Computed values

am-SiO₂ with a surface OH concentration of 4.1 per nm², C atom (in C4H12NSi; bonded to 3 H and C; one of 3 alike) of the adsorbed product of the step O-H* + SiH2(NHtBu)2 → O-SiH2(NHtBu)* + tBuNH2, coverage 0.69 × 10¹⁴ cm⁻²
functional: r2SCAN on r2SCAN+rVV10 geometries
remark: one small patch, and a learned potential made the glass; the surface is metastable, as it has a lower form; the product may have lower forms
C Bader charge (ground state): 0.04 e
Bader charge of C with the core hole (hole charge included): -1.11 e
change in adsorbate Bader electron population from the ground state to the core-hole state (overestimates electron transfer): 0.06
difference between the highest and lowest initial-state C 1s shifts of like atoms: 0.22 eV

amorphous InGaZnO4 with 6.9 OH per nm², C atom (in C5HF6O2; bonded to H and 2 C) of reacted hexafluoroacetylacetone (enol) (split into C5HF6O2 (on Ga) and H (on O)), coverage 0.86 per nm²
functional: r2SCAN on r2SCAN+rVV10 geometries
remark: one small patch, and a learned potential made the glass; the surface is metastable, as it has a lower form; other products may be lower; less sure, as electrons probably drifted into a level that the hole pulls down
Bader charge of C with the core hole (hole charge included): -1.22 e
change in adsorbate Bader electron population from the ground state to the core-hole state (overestimates electron transfer): 0.17

hydroxylated monoclinic HfO2(-111), with 2.3 terminal OH and 2.3 bridging OH per nm², C atom (bonded to 3 H, N and Hf) of intact adsorbed Hf(NEtMe)4, coverage 0.76 per nm²
functional: r2SCAN on r2SCAN+rVV10 geometries
C Bader charge (ground state): 0.24 e
Bader charge of C with the core hole (hole charge included): -0.87 e
change in adsorbate Bader electron population from the ground state to the core-hole state (overestimates electron transfer): 0.16

clean (0001) surface of ruthenium, C atom (in CH3Al; bonded to 3 H and Al) of reacted AlMe2Cl (split into CH3Al (on Ru), CH3 (on Ru) and Cl (on Ru)), coverage 0.99 × 10¹⁴ cm⁻²
functional: r2SCAN on r2SCAN+rVV10 geometries
remark: other products may be lower
C Bader charge (ground state): -0.76 e
Bader charge of C with the core hole (hole charge included): -1.37 e
change in adsorbate Bader electron population from the ground state to the core-hole state (overestimates electron transfer): 0.81

Mo(110), with half a layer of O in threefold hollows (2×1), C atom (bonded to H and 2 C) of intact adsorbed acetylacetone (enol), coverage 0.89 per nm²
functional: r2SCAN on r2SCAN+rVV10 geometries
remark: at best metastable, as a reacted form is lower
C Bader charge (ground state): 0.16 e
Bader charge of C with the core hole (hole charge included): -1.25 e
change in adsorbate Bader electron population from the ground state to the core-hole state (overestimates electron transfer): 0.79

hydroxylated α-Al2O3(0001), with 15.3 bridging OH per nm², C atom (in a molecule with no bond to the surface; bonded to H and 2 C) of intact adsorbed acetylacetone (enol), coverage 0.73 per nm²
functional: r2SCAN on r2SCAN+rVV10 geometries
C Bader charge (ground state): 0.11 e
Bader charge of C with the core hole (hole charge included): -1.26 e
change in adsorbate Bader electron population from the ground state to the core-hole state (overestimates electron transfer): 0.09

4H-SiC (P6₃mc), Ge_Si–V_C center, 4H polytype, charge +2, on the C site with 4 Si at 1.89 Å and the Si site with 4 C at 1.89 to 1.90 Å, atom: C with 3 Si at 1.87 to 1.91 Å and 1 Ge at 1.95 Å, 2.0 Å from the defect
functional: r²SCAN
remark: the vacancy's electrons may be shared out unevenly
net Bader charge on C in the ground state: -2.40 e
C Bader charge variation ΔQ with respect to the perfect lattice: 0.37 e

distorted form of the adsorbate-free c-TaN(100) surface, C atom (bonded to 3 H and C; one of 2 alike) of intact adsorbed iPrOH, coverage 0.65 × 10¹⁴ cm⁻²
functional: r2SCAN on r2SCAN+rVV10 geometries
remark: the thin slab distorts; the surface is metastable, as it has a lower form
C Bader charge (ground state): 0.04 e
difference between the highest and lowest initial-state C 1s shifts of like atoms: 0.24 eV

bare RuAl(110), C atom (bonded to 3 H and Al, and to Ru of the surface; one of 2 alike) of intact adsorbed AlMe3, coverage 1.00 per nm²
functional: r2SCAN on r2SCAN+rVV10 geometries
C Bader charge (ground state): -0.59 e
Bader charge of C with the core hole (hole charge included): -1.27 e
change in adsorbate Bader electron population from the ground state to the core-hole state (overestimates electron transfer): 0.58

bare TiN(100), C atom (bonded to H and 2 C, and to Ti of the surface) of intact adsorbed CoCp(CO)2, coverage 0.86 per nm²
functional: r2SCAN on r2SCAN+rVV10 geometries
remark: partly dissociated, with a bond stretched by over 18%
C Bader charge (ground state): -0.28 e
Bader charge of C with the core hole (hole charge included): -1.26 e
change in adsorbate Bader electron population from the ground state to the core-hole state (overestimates electron transfer): 0.64

gaseous (1,5-cyclooctadiene)(ethylcyclopentadienyl)iridium (Ir(EtCp)(cod)), C atom (bonded to H, 2 C and Ir; C-C 1.44 to 1.53 Å, C-Ir 2.11 Å; one of 4 alike), isolated gas-phase molecule
functional: r2SCAN on r2SCAN+rVV10 geometries
C Bader charge (ground state): -0.12 e
Bader charge of C with the core hole (hole charge included): -1.09 e
difference between the highest and lowest initial-state C 1s shifts of like atoms: 0.05 eV

clean (111) surface of iridium, C atom (in CH3; bonded to 3 H, and to Ir of the surface; one of 2 alike) of reacted InMe3 (split into CH3In (on Ir) and 2 × CH3 (on Ir)), coverage 0.98 × 10¹⁴ cm⁻²
functional: r2SCAN on r2SCAN+rVV10 geometries
remark: other products may be lower
C Bader charge (ground state): -0.14 e
Bader charge of C with the core hole (hole charge included): -1.11 e
change in adsorbate Bader electron population from the ground state to the core-hole state (overestimates electron transfer): 0.74
difference between the highest and lowest initial-state C 1s shifts of like atoms: 0.11 eV

(2×1)-reconstructed Si(100) surface with one Si–OH and one Si–H per dimer, all Si–OH on the same side of the row, C atom (in a molecule with no bond to the surface; bonded to 2 C and N) of intact adsorbed aniline, coverage 0.85 × 10¹⁴ cm⁻²
functional: r2SCAN on r2SCAN+rVV10 geometries
C Bader charge (ground state): 0.38 e
Bader charge of C with the core hole (hole charge included): -0.86 e
change in adsorbate Bader electron population from the ground state to the core-hole state (overestimates electron transfer): 0.07